monoclinic ZrO2 (P21/c), K on Zr's site by r²SCAN => QTAIM charge of the K atom with the defect in the +1 charge state 0.83 e, QTAIM charge of the K atom with the defect in the 0 charge state 0.80 e, QTAIM charge of the K atom with the defect in the -1 charge state 0.80 e, QTAIM charge of the K atom with the defect in the -3 charge state 0.79 e